Calculated properties

- monocation [Ni(CHO$_{2}$)(H$_{2}$O)$_{5}$]⁺ in water solution, octahedral, triplet, ligand bound by 1 carboxyl O; ligand, in any protonation state: formate: B3LYP-D4/C-PCM with 12 explicit outer waters mean bond length from Ni to the ligand's carboxyl O 2.101 Å, mean bond length from Ni to water 2.098 Å, number of hydrogen bonds donated to the outer waters 9, number of hydrogen bonds accepted from the outer waters 4
- amorphous SiO$_{2}$ with 1.4 free OH groups per square nanometre, reaction Si* + 2 BCl3(g) → [2 B in Si's place, with 2 Cl adsorbed]* + SiCl4(g) at a top Si atom (originally bonded to 4 O), 1.45 nm² supercell: ωB97M-V//r2SCAN+rVV10 (remark: not checked against measurements; a state may be metastable; one patch of a glass that a learned potential made; the site is in a strained three-membered ring; the surface is metastable, as it has a lower form) reaction energy of the conversion -3.22 eV
- clean Mo(110), reaction Mo(PhEt)2 → Mo(PhEt)* + PhEt* (Mo(PhEt)2 = bis(ethylbenzene)molybdenum) at a full inhibitor layer of aniline (bound by aniline → C6H6N* + ½ H2; 2.6 per nm²), surface cell area 1.54 nm²: rev-vdW-DF2//r2SCAN+rVV10 (remark: not checked against measurements; from a constrained structure, not a true saddle; its electronic state is in doubt; the inhibitors move aside, over an unknown barrier) activation barrier (from the adsorbed state) 6.42 eV
- Al (No. 225), freestanding 0.92-nm-thick (111)-oriented thin film, 4 ML, T = 300 K, I ∥ [10$\bar{1}$]: RPBE on rescaled r2SCAN geometries (remark: not checked against measurements) ballistic conductance per width 16.0 G₀/nm, ballistic conductance per cross-sectional area 1.32 ×10¹⁵ S/m², ratio to the bulk's ballistic conductance per area 0.917, ratio to the bulk's conductivity (at the same constant relaxation time) 0.744
- cristobalite-like GeSe$_{2}$ (No. 122), Fe replacing Ge (Fe$_{\mathrm{Ge}}$), atoms exchanged with reservoirs of the pure elements: rev-vdW-DF2 with HSE06 band edges (remark: not checked against measurements) formation energy with Fermi level in mid gap 0.92 eV, most stable charge with Fermi level in mid gap -1 e
- α-Al2O3 (R-3c), Ga on Al's site, in its lowest form at each charge: HSE06 (remark: not checked against measurements) lowest principal value of the elastic dipole (positive if it expands the crystal) (charge 0) 4.1 eV, middle principal value of the elastic dipole (positive if it expands the crystal) (charge 0) 5.0 eV, highest principal value of the elastic dipole (positive if it expands the crystal) (charge 0) 5.0 eV
- bare Cu(111), reaction Hf(NEtMe)4 → C12H31HfN4* + H* (by C-H scission; Hf(NEtMe)4 = tetrakis(ethylmethylamido)hafnium) at a full inhibitor layer of acetylacetone (enol) (bound by Hacac → C5H7O2* + ½ H2; 2.7 per nm²), less one molecule per cell,, 1.48 nm² cell, gas at 10 Pa: transition-state theory on r2SCAN+rVV10 (remark: not checked against measurements; a product has no bond to the surface, and might desorb; assumes that the H is carried off; from a constrained structure, not a true saddle; the inhibitors move aside, over an unknown barrier; with estimated vibrations) log10 of the net rate per site in s⁻¹, ignoring competing reactions (150 °C) -2.6, log10 of the net rate per site in s⁻¹, ignoring competing reactions (250 °C) -2.9, log10 of the net rate per site in s⁻¹, ignoring competing reactions (350 °C) -3.1
- O-vacancy defect in a-InGaZnO$_{4}$ cooled at 270 K ps⁻¹, 168-atom cell, configuration 5: HSE06 (relaxed in HSE06) + transition-state theory with r2SCAN prefactors (remark: a learned potential made the glass; not checked against measurements; corrected for the glass's own relaxation; a lower path may be missing) log10 of the defect's diffusivity in cm²/s (charge +2, at 100 °C) -15.8, log10 of the defect's diffusivity in cm²/s (charge +2, at 200 °C) -13.0, log10 of the defect's diffusivity in cm²/s (charge +2, at 300 °C) -11.3, log10 of the defect's diffusivity in cm²/s (charge +2, at 400 °C) -10.0
- H-terminated Ge(111), reaction SnCl4(g) + H* → SnCl3* + HCl(g) (exchange with a surface group; the two bonds swap partners) at a surface Ge atom, 1.25 nm² supercell: HSE06-D3(BJ)//r2SCAN+rVV10 (remark: not checked against measurements) adsorption energy before reaction (negative if bound) -0.52 eV, reaction energy (from the separated reactants to the separated products) -0.76 eV, reaction energy (from the separated reactants to the adsorbed products, before desorption) -1.06 eV, desorption energy of the gaseous product 0.30 eV
- beta-Si3N4 (P63/m), Si on N's site next to interstitial H, in its lowest form at each charge: HSE06 (remark: not checked against measurements) lowest principal value of the elastic dipole (positive if it expands the crystal) (charge 0) 12.8 eV, middle principal value of the elastic dipole (positive if it expands the crystal) (charge 0) 27.9 eV, highest principal value of the elastic dipole (positive if it expands the crystal) (charge 0) 32.8 eV
- OH on a C54 TiSi$_{2}$(131) surface terminated by both Si and Ti atoms (indexed with a < b < c): rev-vdW-DF2 (remark: this method missed its lab check) formation energy (against H2O(g) and H2(g)) -1.52 eV
- wurtzite ZnO, interstitial N (N$_{\mathrm{i}}$), spin magnetic moments of 2 and 1 μB in charge states +1 and 0, respectively: DD-r2SCAN (remark: such values missed their lab check) vertical photoionization energy (electron release from charge 0) 2.06 eV, vertical emission energy if radiative (hole capture at charge 0) 1.29 eV
- amorphous Hf2Si2O5N2, reaction Si-N + H2O → Si-OH + H-N of one molecule with one Si-N bond, at one 1.7 Å bond picked as typical, with the attacked Si bonded to 2 O and 2 N, and the leaving N to 3 Si at angles of 122° and 123° to the bond: PBE0-D3(BJ) on r2SCAN+rVV10 geometries (remark: a learned potential made the glass; the highest of 2 saddles; the attacked bond doesn't fully break; a higher saddle may lie on the way) calculated gap of the cell at Γ (at the transition state) 4.87 eV
- a-InGaZnO (In:Ga:Zn = 1:1:4), O atom (bonded to 1 Ga and 3 Zn; 3.16 Å from the defect) at an O vacancy (charge +2; the missing O was bonded to 2 Ga and 1 Zn; nearest metals Zn at 2.6 Å, Ga at 3.0 Å, Zn at 3.1 Å, Ga at 3.1 Å and In at 3.1 Å): HSE06 on r2SCAN geometries (remark: such values missed their lab check; a learned potential made the glass; includes a lasting rearrangement of the glass) quadrupole coupling C_Q of ¹⁷O -3.99 MHz
- ScF3(100) at its fivefold site, reaction Sc* + 3 F* + 2 CH3OH(g) → Sc vacancy + ScF(OCH3)2(g) + 2 HF(g) at a top Sc atom (originally bonded to 5 F), 1.62 nm² cell: RPBE//r2SCAN+rVV10 (remark: r2SCAN+rVV10 missed its lab check on which materials etch; the vacancy's form may be peculiar to r2SCAN+rVV10) overall reaction energy per atom removed 5.73 eV
- diamond (C), interstitial Mn (Mn$_{\mathrm{i}}$), charge state +1: r2SCAN (remark: rough, as a distortion around the defect is nearly unstable) stretching force constant between Mn and C (the nearest C) 22.0 eV/Å², stretching force constant between Mn and C (the 2nd to 4th nearest C) 23.7 eV/Å², stretching force constant between Mn and C (the 5th to 7th nearest C) 14.4 eV/Å², stretching force constant between Mn and C (the 8th to 10th nearest C) 13.8 eV/Å²
- RhAl(110) (CsCl structure) roughened with 0.25 ML of native adatoms randomly placed on lattice sites, average of 2 samples, 100 Å² surface supercell: PBEsol + Boltzmann transport (remark: the same calculation in r2SCAN missed its lab check on pure metals; a wider cell would probably scatter more) diffuseness 1 - p of electron scattering (share of drift momentum lost, 0 if specular) 0.443, added resistivity times thickness per surface of a thick film (averaged over current directions) 12.26 μΩ cm nm, added resistivity times thickness per surface of a thick film (current along [001]) 15.22 μΩ cm nm, added resistivity times thickness per surface of a thick film (current along [1-10]) 9.28 μΩ cm nm
- Ir(MeCp)(COD)/N$_{2}$O process for thermal ALD of Ir on Ir(111), doses: 10 Pa for 2 s then 100 Pa for 10 s, with 5 s purges, cod: 1,5-cyclooctadiene: a mean-field microkinetic model on r2SCAN+rVV10//rev-vdW-DF2 (worse than guessing on published processes) (remark: this model missed its lab check; the model has no sink for the precursor's carbon, so any that stays limits growth; self-limited growth) net Ir growth per cycle (400 °C) 1.3 atoms/nm²
- bare Si(100) in the p(2×2) buckled-dimer reconstruction, surface Si atom (bonded to 3 Si, and to O of the adsorbate; 0.3 Å below the adsorbate-free surface's top heavy atom) beside the adsorbed product of the step MoO2Cl2 → MoO2Cl* + Cl*, adsorbate coverage of 0.85 per nm²: r2SCAN+rVV10 (remark: the product may have lower forms) shortest bond length Si-Si 2.35 Å, longest bond length Si-Si 2.40 Å, bond length Si-O (to the adsorbate) 1.67 Å
- clean W(110), reaction [CHO2]* + Hf(NMe2)4 → NMe2* + [CHO2]Hf(NMe2)3* (Hf(NMe2)4 = tetrakis(dimethylamido)hafnium) at a full inhibitor layer of HCOOH (bound by HCOOH → CHO2* + ½ H2; 7.4 per nm²), less one molecule per cell,, in-plane cell area 1.48 nm², pressure of the gas 10 Pa: transition-state theory on optB88-vdW//r2SCAN+rVV10 (remark: not checked against measurements; an unconfirmed saddle; the product can fall back, so it assumes a further step that takes 1 s; with estimated vibrations) log10 of the net rate per site in s⁻¹, ignoring competing reactions (150 °C) -18.1, log10 of the net rate per site in s⁻¹, ignoring competing reactions (250 °C) -16.0, log10 of the net rate per site in s⁻¹, ignoring competing reactions (350 °C) -15.6
- amorphous WO$_{3}$ surface bearing 4.1 OH groups per square nanometer, a model of the native oxide on W metal, reaction Ru(dmbd)(CO)3 → Ru(dmbd)(CO)2* + CO (Ru(dmbd)(CO)3 = tricarbonyl(2,3-dimethylbutadiene)ruthenium), in-plane cell area 1.46 nm², pressure of the gas 10 Pa: transition-state theory on r2SCAN+rVV10 (remark: this method missed its lab check on sticking probabilities; a lower path may exist; one patch of a glass that a learned potential made) Arrhenius activation energy of the reaction from the adsorbed state (250 °C) 1.58 eV, log10 of the prefactor of the reaction from the adsorbed state in s⁻¹ (250 °C) 13.5, log10 of the rate constant of the reaction from the adsorbed state in s⁻¹ (250 °C) -1.8, log10 of the reverse rate constant in s⁻¹ (250 °C) 11.3, log10 of the reaction probability per collision (250 °C) -13.0
- SnO2 (P42/mnm) with W on 4.17% of the Sn sites (1.1×10²¹ cm⁻³), periodic array of neutral dopants, at the undoped r2SCAN lattice, no spin-orbit coupling: TASK on r2SCAN geometries (remark: not checked against measurements; dopant states pin the Fermi level, so the carrier count is an estimate) share of the conduction band edge on W 1.6 %, spin splitting of the conduction band edge (minority minus majority) 0.019 eV
- gaseous Ir(OMe)2, name: dimethoxoiridium: ωB97M-V//ωB97X-D3(BJ) (remark: a ground state's spin is unsure) change in the cation's energy on relaxing from the neutral's geometry -0.75 eV, change in the anion's energy on relaxing from the neutral's geometry -0.51 eV
- Ni$_{3}$Si (No. 221): PBEsol (remark: not checked against measurements; uses lower magnetic states in which it wasn't relaxed) Schottky defect formation energy per formula unit (defects far apart) 7.04 eV, antisite pair formation energy (defects far apart) 2.37 eV, Ni Frenkel pair formation energy (defects far apart) 5.16 eV, Si Frenkel pair formation energy (defects far apart) 6.73 eV